[r2SCAN+rVV10] hydroxylated wurtzite ZnO(0001) with 5.6×10¹⁴ cm⁻² bridging OH groups, reaction O-H* + Sn(tBu)(NMe2)3 → O-Sn(tBu)(NMe2)2* + HNMe2 (first ligand exchange), periodic surface cell, 1.08 nm² (remark: the polar slab has an unscreened field): Sn-O bond length of the newly formed bond in the product = 1.98 angstrom
[r2SCAN+rVV10] hydroxylated monoclinic HfO2(001), with 7.6 bridging OH per nm², reaction O-H* + Sn(NMe2)4 → O-Sn(NMe2)3* + HNMe2 (first ligand exchange), 1.06 nm² cell: Sn-O bond length of the newly formed bond in the product = 2.02 angstrom